First-principles data

At the RPBE level, the (010) surface of Y3Co (space group Pnma) (remark: on (010), next to Y) shows a barrier to splitting adsorbed H2O in RPBE of 0.19 eV and a transition-state energy for splitting H2O in RPBE of -0.49 eV.

At the RPBE level, ScNbNi$_6$(0001) surface (space group P6$_3$/mmc) (remark: on the ScNi3 side of (0001), O next to Sc, H to Ni and Sc) shows a barrier to splitting adsorbed H2O in RPBE of 0.46 eV and a transition-state energy for splitting H2O in RPBE of -0.07 eV.